DFT results

GGA-PBEsol predicts that ordered Al0.25In0.25Ga0.5Sb (#8) has a formation energy referenced to the Cm phases of InGaSb2 and AlGaSb2 of 2.064 meV per atom.